Crystal & Space group & Theory & Density of states within about 0.2 eV of the Fermi level [states/eV per atom] \\
\hline
Ag3Ga2 & C2/m & vdW-DF3-opt2 & 0.275 \\